NaLaHfZrO6 in Cm
functional: r²SCAN
E_mix (ref. NaLaZr2O6 and NaLaHf2O6, both Imm2): 0.440 meV atom⁻¹